Simulation summary

Ba2Mg2As2O (P6_3/mmc) by r2SCAN+rVV10 -> conduction-band effective mass 0.37 m0